Calculated properties

BN (Fmm2), pressurized to 1 GPa
functional: rev-vdW-DF2
longest B–neighbour distance in the first coordination sphere: 1.449 angstrom
dilatation ΔV/V: -2.680 %